{"formula": "Co6NiTa2Sn2", "sg": "P3m1", "xc": "DFT (r2SCAN)", "E_form [eV per atom]": 0.17}
{"formula": "Tl3SeO4F", "sg": "I4/mcm, no. 140", "xc": "DFT (PBEsol)", "E_form [eV per atom]": -0.98}
{"formula": "RhFeNd2O6", "sg": "P4/mmm, no. 123", "xc": "DFT (PBEsol)", "E_form [eV per atom]": -2.12}
{"formula": "Ga2Ir", "sg": "Fm-3m, no. 225", "xc": "OFR2", "E_form [eV per atom]": -0.40}
{"formula": "Ag4Hf2Se5S", "sg": "Pm", "xc": "DFT (r2SCAN)", "remark": "doubtful: it includes the strain energy of another functional's geometry", "E_form [eV per atom]": -0.80}
{"formula": "Mn2Al2BaO8", "sg": "P-3, no. 147", "xc": "SCAN", "remark": "doubtful: it includes the strain energy of another functional's geometry", "E_form [eV per atom]": -2.57}
{"formula": "Ni2PtFeMn2", "sg": "P3m1, no. 156", "xc": "RPA@PBEsol", "remark": "doubtful: it includes the strain energy of another functional's geometry", "E_form [eV per atom]": -0.14}
{"formula": "Mo3TiSe6Te2", "sg": "Imm2, no. 44", "xc": "rev-vdW-DF2", "E_form [eV per atom]": -0.63}
{"formula": "Hf3Ru3GeSi2", "sg": "P-62m", "xc": "r2SCAN+SOC", "remark": "doubtful: it includes the strain energy of another functional's geometry", "E_form [eV per atom]": -0.89}
{"formula": "CdSrGeSe4", "sg": "Ama2, no. 40", "xc": "DFT (r2SCAN)", "E_form [eV per atom]": -1.06}
{"formula": "ordered Mg0.5Cd0.5Mn2SSe2", "sg": "P1, no. 1", "xc": "DFT (PBEsol)", "remark": "not the ground state", "E_form [eV per atom]": -0.48}
{"formula": "ZnCu2SiS2Te2", "sg": "C2, no. 5", "xc": "DFT (r2SCAN)", "E_form [eV per atom]": -0.42}
{"formula": "Na9PTe3", "sg": "Pm-3m, no. 221", "xc": "WC", "remark": "doubtful: it includes the strain energy of another functional's geometry", "E_form [eV per atom]": -0.72}
{"formula": "CdMg2O3", "sg": "P2/m, no. 10", "xc": "rSCAN", "remark": "doubtful: it includes the strain energy of another functional's geometry", "E_form [eV per atom]": -2.34}
{"formula": "NiRu2Si2", "sg": "I4mm, no. 107", "xc": "MACE-MPA-0 (machine-learned potential)", "E_form [eV per atom]": -0.46}
{"formula": "infinite-layer CuSrO2", "sg": "P4/mmm, no. 123", "xc": "DFT (LDA)", "remark": "doubtful: it includes the strain energy of another functional's geometry", "E_form [eV per atom]": -1.99}